Crystal & Space group & Case & Method & Result & observed \\
\hline
OsTeSe & Pmn2₁ & - & GW (G0W0 from HSE06) & theoretical E_g^dir 1.245 eV & - \\
Al3NPAs & Imm2 & -3% biaxial strain in the (001) plane, other dimensions held & r2SCAN & theoretical E_g^dir 0.628 eV & - \\
SrYLiSe₃ & Cmcm & - & r2SCAN & theoretical E_g^dir 2.146 eV & - \\
ScIn₂N₃ & P3̄m1 & (0001) biaxial strain, ε = -1.5% & LDA & theoretical E_g^dir 1.179 eV & - \\
CsPbInCl₆ & P312 & uniaxial strain ε = -2.4% along [112̄0] & HSE06 & theoretical E_g^dir 4.800 eV; E_strained − E_unstrained 0.696 meV/atom; longitudinal stress in uniaxial tension (+) or compression (−) -0.238 GPa & - \\
Mg₄NbPN₆ & Cm & at the lattice parameters of Mg₄AsPN₆ & r2SCAN & theoretical E_g^dir 2.776 eV & - \\
MgHg₂S₃ & Imm2 & - & HSE06 & theoretical E_g^dir 1.511 eV & - \\
CsAgPo & P4/nmm & - & M06-SX & theoretical E_g^dir 0.910 eV & - \\
HgCN2 & R-3m & - & PBEsol0 & theoretical E_g^dir 2.984 eV & - \\
Cd₂Hg₂ZnTe₅ & Imm2 & - & HSE06 & theoretical E_g^dir 0.852 eV & - \\
zinc-blende AlAs & F-43m & +2% biaxial strain in the (111) plane, other dimensions held & HSE06 & theoretical E_g^dir 2.427 eV & unstrained AlAs (zincblende, F-43m): smallest direct gap = 3.02 eV (300 K) \\
SnGe₂Si₂ & R3m & - & HSE06 & theoretical E_g^dir 0.496 eV & - \\
VRhSn & F4̄3m & at the lattice parameters of TaRhSn & PBEsol & theoretical E_g^dir 0.740 eV & - \\
Pb3Zn3Te5Se & Cm & - & SCAN0 & theoretical E_g^dir 1.740 eV & - \\
In6GaP4As3 & R3m & - & GW (G0W0 from r²SCAN) & theoretical E_g^dir 0.864 eV & - \\
CuCNSe & R3m & - & HSE06 & theoretical E_g^dir 3.371 eV & - \\
Cd₃AsBr₂Cl & Pm & - & sX-LDA & theoretical E_g^dir 1.254 eV & - \\
half-Heusler TaIrGe & - & (110) biaxial strain, ε = -2% & HISS & theoretical E_g^dir 2.780 eV & - \\
CsK₂Cl₃ & P3̄m1 & - & r2SCAN & theoretical E_g^dir 5.575 eV & - \\
SrGeF6 & Fm-3m & +2.4% biaxial strain in the (111) plane, other dimensions held & DD-r²SCANH+SOC & theoretical E_g^dir 13.29 eV & - \\
Ba2CuAgCd2S5 & Cm & - & PBEsol+D3(BJ) & theoretical E_g^dir 0.897 eV & - \\
In₂AlAsSb₂ & P3m1 & - & LC-ωPBE & theoretical E_g^dir 4.614 eV & - \\
KSe & Immm & - & GW (G0W0 from PBEsol) & theoretical E_g^dir 3.293 eV & - \\
Mg₂TiO₄ & P3̄m1 & under +3% shear between [11̄00] and [0001] & HSE06 & theoretical E_g^dir 6.046 eV & - \\
TeO3 & R-3c & - & RS-DDH & theoretical E_g^dir 3.267 eV & - \\
Mg₂LaCdP₃ & P6₃/mmc & at the lattice parameters of Mg₂LaZnP₃ & HSE06 & theoretical E_g^dir 1.750 eV & - \\
Ca3Sn2PbTe6 & C2/m & +1% biaxial strain in the (001) plane & HSE06 & theoretical E_g^dir 0.775 eV; E_strained − E_unstrained 1.733 meV/atom; average in-plane stress (σ_xx + σ_yy)/2 (tensile > 0) 0.833 GPa & - \\
In₂BaCl₂Br₂ & C2/m & at the lattice parameters of In₂PbCl₂Br₂ & M08-HX & theoretical E_g^dir 4.940 eV & - \\
InOCl & Pmmn & - & r²SCAN+D3(BJ) & theoretical E_g^dir 3.357 eV & - \\
MoS₂ & P6̄m2 & - & LDA & theoretical E_g^dir 1.837 eV & - \\
Cs₃K₂AgSb₂ & R3̄m & - & TPSSh & theoretical E_g^dir 1.888 eV & - \\
KAg2Cl3 & Immm & - & r2SCAN & theoretical E_g^dir 2.741 eV & - \\